Calculated properties

Calculations on a full inhibitor layer of aniline (bound by aniline → C6H6N* + H*, opening a bond of the surface) on dried non-crystalline SiO2 featuring exposed, strained Si sites and free OH groups at an areal density of 1.4 nm⁻² (1.45 nm² cell, 1.4 molecules per nm²) with ωB97M-V//r2SCAN+rVV10 (remark: r2SCAN+rVV10 missed its lab check on layers' densities and losses; one more molecule would fit; one patch of a glass that a learned potential made; sensitive to the site; the slab has a lower form) yield a mean energy of reaction per molecule of -2.22 eV.
With optB88-vdW//r2SCAN+rVV10, we obtain for the reaction N-H* + APTES → N-Si(OEt)2(C3H8N)* + EtOH (APTES = (3-aminopropyl)triethoxysilane) on amorphous Si3N4 film surface with NH2 and NH site densities of 4.3 and 4.3 nm⁻², respectively (1.16 nm² cell) (remark: r2SCAN+rVV10 missed its lab check on barriers; a higher saddle may lie on the way; crowded by its periodic images; its edge-sharing tetrahedra may be unusually reactive; one patch of a glass that a learned potential made; the slab has a lower form) a barrier height measured from the adsorbed state of 1.50 eV.
With HISS, we obtain for a Fe-on-Ga substitution (FeGa) in IGZO (InGaZnO4) in No. 10 (with its cations ordered, net spin 4 μB at charge +1 and 5 μB at charge 0) (remark: such values missed their lab check) an energy released on relaxing charge state +1 from the equilibrium geometry of charge state 0 to its own of 0.99 eV, a Huang–Rhys factor S for relaxation in charge state +1 from the geometry of charge state 0 of 20, a ħΩ (charge +1, +1/0 configuration coordinate) of 44 meV, an energy released on relaxing charge state 0 from the equilibrium geometry of charge state +1 to its own of 1.31 eV, a Huang–Rhys factor S for relaxation in charge state 0 from the geometry of charge state +1 of 27 and a ħΩ (charge 0, +1/0 configuration coordinate) of 45 meV.
With r2SCAN+rVV10, we obtain for the reaction Ti(HCOO)* + HCOOH(g) → Ti(HCOO)2* + H* (on O) at a top Ti atom (originally bonded to 5 O) on bare TiO2 anatase (101) (1.55 nm² cell) (remark: not checked against measurements; a state may be metastable) a ligand uptake energy (negative = exothermic) of -1.03 eV.
Calculations on H2Se on p(2×2)-O/Ir(111), 0.25 ML O in fcc hollows (coverage 0.98 per nm², intact) with rev-vdW-DF2 (remark: not checked against measurements) yield an energy of adsorption, negative when adsorption is favorable of -1.38 eV.
With HSE06 hybrid DFT, we obtain for the complex formed by an O vacancy defect and a Hf vacancy defect (VO–VHf) in monoclinic hafnium oxide in No. 14 (in its lowest form at each charge) (remark: the supercell may bias an open shell's anisotropy; not checked against measurements) a min eig(Pij), elastic dipole tensor, q = -3, EF − E_VBM = 0 (positive for expansion) of 2.0 eV, a P2 (principal elastic dipole components ordered P1 ≤ P2 ≤ P3, positive = expansive), q = -3, EF = E_VBM of 3.1 eV and a P1 in the -3 charge state for EF = Ev (elastic dipole principal values ordered P1 ≥ P2 ≥ P3, positive for dilatation of the crystal) of 16.2 eV.
With r2SCAN on r2SCAN+rVV10 geometries, we obtain for a free-standing (111) film of 2 cation layers cut from monoclinic (P21/c) Hf0.5Zr0.5O2 (Hf and Zr in alternate planes, with 4 H2O taken up on each face per 49 Å² cell) (remark: not checked against measurements; sensitive to the arrangement of H) a magnitude of the vacuum-level offset between the two faces of 0.16 eV.
Calculations on MoO2Cl2 adsorbed on a full inhibitor layer of butanal (bound by butanal → C4H7O* + ½ H2; 5.6 per nm²) on clean (100)-oriented TiN surface (1.78 nm² cell) with r2SCAN+rVV10 (remark: not checked against measurements; it binds more strongly between the inhibitors) yield an adsorption energy for molecular (undissociated) adsorption, negative if favourable of -0.60 eV.
Calculations on a Cl atom (bonded to Si; one of 2 alike) of intact adsorbed Si(nPr)Cl3 on (0001) face of ruthenium with 25% of its hcp hollows filled by oxygen in a 2×2 superstructure (coverage 0.99 per nm²) with RPBE ΔSCF on r2SCAN+rVV10 geometries (remark: not checked against measurements; at best metastable, as a reacted form is lower; the hole is probably overscreened in this small cell; a charge-transfer final state, so the main line may lie higher) yield a core-level Cl 2p3/2 binding-energy shift (relative to Cl bonded to Si in gaseous Si(nPr)Cl3, after adding the adsorbate-free surface's work function) of -0.67 eV.
Calculations on the band of the rock of CH3 bonded to Ge (2 modes per cell) at the reacting site after the step SiH3CH3(g) → SiH3* + CH3* (at neighbouring atoms of two dimers in one row (bare Ge and bare Ge)) on otherwise H-covered Si(001)-2×1 (2.4 nm² cell) with DFT (PBEsol) (remark: the product may have lower forms) yield an intensity-weighted average harmonic wavenumber of 761 cm⁻¹.
Calculations on the reaction Zr(NMe2)4 → Zr(NMe2)3* + NMe2* (Zr(NMe2)4 = tetrakis(dimethylamido)zirconium) at a full inhibitor layer of bis(dimethylamino)dimethylsilane (bound by SiMe2(NMe2)2 + H* → SiC4H12N* + C2H7N; 2.3 per nm²) on hydroxylated monoclinic ZrO2(-111) with 4.5 bridging OH nm⁻² (1.33 nm² cell) with HSE06-D3(BJ)//r2SCAN+rVV10 (remark: not checked against measurements; from a constrained structure, not a true saddle; the reference layer relaxed to a lower form) yield a ΔETS (vs. separated reactants) of 4.69 eV, a barrier height measured from the adsorbed state of 5.39 eV and a change in transition-state energy due to the inhibitor (inhibited − uninhibited, most favorable site on each) of 6.64 eV.
Calculations on butylphosphonic acid adsorbed on Cu2O(100) with a bridging OH density of 5.6 nm⁻², as a model of the native oxide on Cu (1.43 nm² cell) with transition-state theory on r2SCAN+rVV10 (remark: not checked against measurements) yield an activation energy for molecular desorption from the Arrhenius equation at 250 °C of 1.60 eV, a log₁₀ of the Arrhenius prefactor for desorption of the intact molecule, in s⁻¹, at 250 °C of 20.7, a base-10 logarithm of the rate constant for desorption of the intact molecule in s⁻¹ at 150 °C of 1.7, a base-10 logarithm of the rate constant for desorption of the intact molecule in s⁻¹ at 250 °C of 5.3, a base-10 logarithm of the rate constant for desorption of the intact molecule in s⁻¹ at 350 °C of 7.8 and a base-10 logarithm of the rate constant for desorption of the intact molecule in s⁻¹ at 450 °C of 9.5.